With r²SCAN, we obtain for the (0001) facet of C40 NbSi<sub>2</sub> (P6<sub>2</sub>22, #180) (8.8 Å film) (remark: doubtful: it includes the strain energy of another functional's geometry) a surface energy of 2.3 J/m2.
With PBE, we obtain for the (11-20) facet of ZnCdO<sub>2</sub> (R3m, #160) (6.7 Å film) (remark: doubtful: it includes the strain energy of another functional's geometry) a surface energy of 0.6 J/m2.
With r²SCAN, we obtain for the (0 0 1) facet of orthorhombic NiSi (Pnma, #62) (8.4 Å film) (remark: doubtful: it includes the strain energy of another functional's geometry) a surface energy of 2.0 J/m2.
Calculations on the (1 0 0) facet of o-HfO<sub>2</sub> (Pca2<sub>1</sub>, #29) (10.4 Å film) with PBE (remark: doubtful: it includes the strain energy of another functional's geometry) yield a surface energy of 1.3 J/m2.
With r²SCAN, we obtain for the (10-11) facet of GeSb<sub>2</sub>Te<sub>4</sub> (R-3m, #166) (7.6 Å film) a surface energy of 0.2 J/m2.
With PBE, we obtain for the (11-20) facet of WTaC (P3m1, #156) (9.2 Å film) (remark: doubtful: it includes the strain energy of another functional's geometry) a surface energy of 3.6 J/m2.
With PBEsol, we obtain for the (1 1 0) facet of Cu<sub>2</sub>SrN<sub>2</sub> (P2/m, #10) (10.0 Å film) a surface energy of 0.2 J/m2.
With PET-MAD-S 1.6 (machine-learned potential), we obtain for the (0 1 0) facet of Ca<sub>4</sub>PAsI<sub>2</sub> (C2/m, #12) (4.4 Å film) a surface energy of 0.6 J/m2.
With MACE-MPA-0 (machine-learned potential), we obtain for the (11-20) facet of CaSrO<sub>2</sub> (P-6m2, #187) (5.1 Å film) a surface energy of 1.1 J/m2.
With PBEsol, we obtain for the (0 1 0) facet of MnP-type NiGe (8.7 Å film) (remark: doubtful: it includes the strain energy of another functional's geometry) a surface energy of 1.7 J/m2.
With MACE-MPA-0 (machine-learned potential), we obtain for the (1 0 0) facet of InNi<sub>2</sub>La<sub>2</sub> (P4/mbm, #127) (11.3 Å film) a surface energy of 0.9 J/m2.
Calculations on the (001) surface of B20 CoSi (P213) (8.9 Å film) with LDA (remark: doubtful: it includes the strain energy of another functional's geometry) yield a surface energy of 2.4 J/m2.
With PBEsol, we obtain for the (1 1 0) facet of W<sub>3</sub>Fe (Fm-3m, #225) (8.7 Å film) a surface energy of 3.2 J/m2.
With rSCAN, we obtain for the (1 0 0) facet of Al<sub>4</sub>GaAs<sub>5</sub> (Imm2, #44) (8.0 Å film) (remark: doubtful: it includes the strain energy of another functional's geometry) a surface energy of 0.8 J/m2.
With MACE-MPA-0 (machine-learned potential), we obtain for the (1 0 0) facet of Sn<sub>3</sub>Cd<sub>2</sub>O<sub>8</sub> (C2/m, #12) (10.6 Å film) a surface energy of 0.6 J/m2.
With r²SCAN, we obtain for the (001) surface of Sc2AlN3 (I4/mmm) (6.5 Å film) (remark: doubtful: it includes the strain energy of another functional's geometry) a surface energy of 1.1 J/m2.